Computed values

formula; case; method; remark; result
Hf(NEtMe)4 adsorbed on a free monolayer of WSe2; adsorbed as the whole molecule, 0.66 per square nanometre; HSE06-D3//r2SCAN+rVV10; not checked against measurements; E_slab+ads − E_slab − E_ads,free -1.37 eV
amorphous InGaZnO4; "O atom (bonded to 1 In and 2 Ga; 3.69 Å from the defect) at interstitial H (charge -1; as a hydroxyl; nearest metals Ga at 2.5 Å, Ga at 2.5 Å, Zn at 2.6 Å, Zn at 3.0 Å and In at 3.3 Å)"; DFT (r2SCAN); "not checked against measurements; a learned potential made the glass; it may ionize in a larger cell; metals trap two of the electrons, and in HSE06 such forms are almost never as stable as charge +1; includes a lasting rearrangement of the glass; without the cell's charged background, about 0.2 eV higher per unit of positive charge; with the core hole its sign may differ"; "initial-state O 1s core-level binding energy shift relative to the O average in the defect-free film -0.35 eV; defect-induced initial-state shift in the O 1s binding energy of the same atom -0.03 eV"
single Mo adatom on suspended graphene with a Stone–Wales (55-77) defect; -; rev-vdW-DF2 on r2SCAN+rVV10 geometries; the same calculation in r2SCAN+rVV10 missed its lab check; "depth of the deepest binding site below the free-atom energy (positive if bound) 2.34 eV; energy at the penetration transition state, referenced to the free atom 0.39 eV; energy of the lowest-energy site referenced to the adatom on the pristine sheet -1.98 eV; energy difference between the penetration transition state and an adatom on the pristine sheet, positive if the transition state is higher 0.75 eV"
gas-phase ion-pair dissociation e⁻ + InCl2(NH2) → InCl(NH2)⁺ + Cl⁻ + e⁻; -; r2SCAN-D4//ωB97X-D3(BJ); not checked against measurements; thermochemical threshold at 0 K 7.74 eV